Simulation summary

Formula, System, Functional, Remark, Result
InGaZnO4 in the amorphous phase, "Ga atom (bonded to 4 O; 3.70 Å from the defect) at an O vacancy (charge +2; the missing O was bonded to 3 In and 1 Ga; nearest metals In at 2.2 Å, Ga at 2.2 Å, In at 2.4 Å, In at 2.9 Å and Zn at 3.5 Å)", LAK on r2SCAN geometries, such values missed their lab check; a learned potential made the glass, nuclear quadrupole coupling constant C_Q of ⁷¹Ga -13.7 MHz
Ga2O3 in the amorphous phase, "Ga atom (bonded to 4 O; 3.29 Å from the defect) at an O vacancy holding two H (charge 0; as two H on metals; the missing O was bonded to 4 Ga; nearest metals Ga at 1.8 Å, Ga at 2.1 Å, Ga at 2.2 Å, Ga at 2.3 Å and Ga at 3.2 Å)", r²SCAN, such values missed their lab check; a learned potential made the glass, nuclear quadrupole coupling constant C_Q of ⁷¹Ga 9.1 MHz; asymmetry parameter η of the electric field gradient tensor 0.53